{"compound": "hydroxylated α-cristobalite SiO2(101) (single silanols, 4.9 OH/nm²)", "system": "C atom (in C10H24N3O3W; bonded to N and 3 C; one of 2 alike) of the adsorbed product of the step O-W(NtBu)2(NMe2)* + O3 → O-W(NtBu)2(NMeCH2-OOOH)* (earlier: W(NtBu)2(NMe2)2 binds at O-H and loses NMe2 as HNMe2), adsorbate coverage of 0.61 per nm²", "method": "PBEsol ΔSCF on r2SCAN+rVV10 geometries", "remark": "its lab check passed, but had no case like this; the product may have lower forms", "core-level C 1s binding energy (from the vacuum level of the adsorbate-free surface, calibrated to one measured line) [eV]": 291.43}
{"compound": "bare Ir(111)", "system": "C atom (in a molecule with no bond to the surface; bonded to 3 H and Si; one of 6 alike) of intact adsorbed SiMe3(NHSiMe3), coverage 0.98 per nm²", "method": "r2SCAN ΔSCF on r2SCAN+rVV10 geometries", "remark": "its lab check passed, but had no case like this; at best metastable, as a reacted form is lower; the hole is probably overscreened in this small cell", "core-level C 1s binding energy (from the Fermi level, calibrated to one measured line) [eV]": 283.78}
{"compound": "fluorinated monoclinic HfO2(-111) surface (18.3 F/nm²)", "system": "C atom (bonded to H and 2 C; one of 3 alike) of intact adsorbed MgCp2, adsorbate coverage of 0.76 per nm²", "method": "r2SCAN ΔSCF on r2SCAN+rVV10 geometries", "remark": "its lab check passed, but had no case like this; the surface is metastable, as it has a lower form; partly dissociated, with a bond stretched by over 18%; a bond of the surface opens; less sure, as electrons probably drifted into a level that the hole pulls down", "core-level C 1s binding energy (from the vacuum level of the adsorbate-free surface, calibrated to one measured line) [eV]": 291.03}
{"compound": "bare (110)-oriented tungsten surface", "system": "C atom (in C5H4; bonded to H and 2 C, and to 2 W of the surface; one of 2 alike) of the adsorbed product of the step C5H5* → C5H4* + H* (earlier: Cp is adsorbed alone), adsorbate coverage of 0.88 per nm²", "method": "r2SCAN ΔSCF on r2SCAN+rVV10 geometries", "remark": "its lab check passed, but had no case like this; the product may have lower forms", "core-level C 1s binding energy (from the Fermi level, calibrated to one measured line) [eV]": 284.81}
{"compound": "bare (100)-oriented copper surface", "system": "C atom (in C2H5Zn; bonded to 2 H, C and Zn) of the adsorbed product of the step ZnEt2 → ZnEt* + Et*, adsorbate coverage of 0.99 per nm²", "method": "RPBE ΔSCF on r2SCAN+rVV10 geometries", "remark": "its lab check passed, but had no case like this; the product may have lower forms", "core-level C 1s binding energy (from the Fermi level, calibrated to one measured line) [eV]": 283.24}
{"compound": "amorphous Al2O3 with 7.2 OH per nm²", "system": "C atom (bonded to 3 H and C; one of 8 alike) of intact adsorbed Hf(NEt2)4, coverage 0.45 per nm²", "method": "HSE06 ΔSCF on r2SCAN+rVV10 geometries", "remark": "its lab check passed, but had no case like this; one small patch, and a learned potential made the glass; the surface is metastable, as it has a lower form; at best metastable, as a reacted form is lower", "core-level C 1s binding energy (from the vacuum level of the adsorbate-free surface, calibrated to one measured line) [eV]": 289.09}
{"compound": "bare wurtzite ZnO(10-10)", "system": "C atom (in C9H17N2Zr; bonded to 3 H and N; one of 4 alike) of the adsorbed product of the step ZrCp(NMe2)3 → Zr(C5H5)(NMe2)2* + NMe2*, coverage 0.75 per nm²", "method": "PBEsol ΔSCF on r2SCAN+rVV10 geometries", "remark": "its lab check passed, but had no case like this; the product may have lower forms", "core-level C 1s binding energy (from the vacuum level of the adsorbate-free surface, calibrated to one measured line) [eV]": 290.65}
{"compound": "hexagonal La2O3(0001) hydroxylated to 10.0 OH groups/nm²", "system": "C atom (in C7H11NZr; bonded to 3 H and N; one of 2 alike) of the adsorbed product of the step O-H* + O-Zr(C5H5)(NMe2)2* → (O)2Zr(C5H5)(NMe2)* + HNMe2 (earlier: ZrCp(NMe2)3 binds at O-H and loses NMe2 as HNMe2), adsorbate coverage of 0.83 per nm²", "method": "PBEsol ΔSCF on r2SCAN+rVV10 geometries", "remark": "its lab check passed, but had no case like this; one of several forms of this termination; the surface is metastable, as it has a lower form; the product may have lower forms; a little less sure, as it converged slowly", "core-level C 1s binding energy (from the vacuum level of the adsorbate-free surface, calibrated to one measured line) [eV]": 288.94}
{"compound": "bare (10-10)-oriented β-Si3N4 surface", "system": "C atom (bonded to 3 H and Si; C-Si 1.83 Å; one of 2 alike) of intact adsorbed SiMe3Cl, adsorbate coverage of 0.76 per nm²", "method": "HSE06 ΔSCF on r2SCAN+rVV10 geometries", "remark": "its lab check passed, but had no case like this; at best metastable, as a reacted form is lower", "core-level C 1s binding energy (from the vacuum level of the adsorbate-free surface, calibrated to one measured line) [eV]": 290.16}
{"compound": "hydroxylated anatase TiO2(001), with 4.7 terminal OH per nm²", "system": "C atom (in C7H11NTi; bonded to 3 H and N; one of 2 alike) of the adsorbed product of the step O-H* + O-Ti(C5H5)(NMe2)2* → (O)2Ti(C5H5)(NMe2)* + HNMe2 (earlier: TiCp(NMe2)3 binds at O-H and loses NMe2 as HNMe2), coverage 0.78 per nm²", "method": "HSE06 ΔSCF on r2SCAN+rVV10 geometries", "remark": "its lab check passed, but had no case like this; the real surface's full reconstruction is left out; the product may have lower forms", "core-level C 1s binding energy (from the vacuum level of the adsorbate-free surface, calibrated to one measured line) [eV]": 290.64}